Simulation summary

ordered Sn0.5Ge0.5O2 [#14] was studied in HSE, where its calculated band gap equals 3.01 eV.
Within r2SCAN+rVV10, Al2Ga7Ti8Li2Na [#129] is found to have a calculated band gap of 0.00 eV.
Within r²SCAN, VTa4Si3 [#140] is found to have an incompressibility of 225 GPa.
RhHg23Mg8Se32 [#111] was studied in r2SCAN+rVV10, where its maximum local moment m_max equals 1.61 μB, its saturation magnetisation μ_0M_s equals 0.00 T and its energy by which FM order is favored over the best competing order equals -6 meV per magnetic atom.
Ta2Mg5Li4O12 [#22] was studied in r²SCAN, where its incompressibility equals 140 GPa.
TiTe2 [#166] was studied in r2SCAN+rVV10, where its magnetization M equals 0.00 μB per atom.
Experiment gives HfPbO3 (orthorhombic perovskite, Pbam) a bulk modulus of 142 GPa. Within r²SCAN, HfPbO3 [#62] is found to have an incompressibility of 170 GPa.
La2NaNS2 [#164] was studied in r²SCAN, where its magnetization M equals 0.00 μB per atom.
LiNaO [#129] was studied in r²SCAN, where its density ρ equals 2.36 g/cm³, its formation energy with respect to competing phases equals 82 meV/atom and its atomization energy per atom equals 3.42 eV atom⁻¹.
the (01-18) Al3CuO6 surface [#148] was studied in r2SCAN+U, where its surface energy γ equals 1.66 J m⁻².
Within GGA-PBEsol, SnHg2Pd5 [#123] is found to have an incompressibility of 161 GPa.
Substitutional As on the Se site (AsSe) in Se2S6 [#70] was studied in the study of a defect (r2SCAN+rVV10, along one configuration coordinate), where its width of the acceptor-related luminescence band at room temperature equals 0.23 eV and its defect Huang-Rhys factor S equals 6.6.